Calculated properties

When Cr₁₂As₂₄H [Pm] (spin-paired calculation) is calculated with r²SCAN, the volume is 14.9 Å³ per atom.
When Hf₂Ba₃K₂O₅ClF₅ [P4/nmm] is calculated with r2SCAN+rVV10, the volume is 17.2 Å³ per atom.
When Sn₂InCuCo₂Ta₂Ti [Imm2] is calculated with r²SCAN, the volume is 17.5 Å³ per atom.
We ran r2SCAN+rVV10 on Nb₂₀Cs₄S₄₁ [R3m] and found that its volume is 24.9 Å³ per atom.